DFT results

PET-OMat-S (machine-learned potential) run on L10 NbIr, Zr substituting for Nb, substituted fraction x = 1/16 finished: substitutional energy = -0.4 eV